Simulation summary

η-AuSn4 [Ccce]
functional: r2SCAN meta-GGA
wavenumber of the lowest-lying optical phonon at the Brillouin zone centre (negative if imaginary): 32.18 cm-1

PdCuZn2 [P4/mmm]
functional: PET-OMAD-S (machine-learned potential)
remark: doubtful: it relaxed to a cell whose proportions differ from the given one's by over 8%
wavenumber of the lowest-lying optical phonon at the Brillouin zone centre (negative if imaginary): 128.5 cm-1

Ag3NiAl4 [P4/mmm]
functional: r2SCAN meta-GGA
wavenumber of the lowest-lying optical phonon at the Brillouin zone centre (negative if imaginary): 44.70 cm-1

ZrNI [P4/nmm]
functional: MACE-MPA-0+D3(BJ) (machine-learned potential)
wavenumber of the lowest-lying optical phonon at the Brillouin zone centre (negative if imaginary): -39.88 cm-1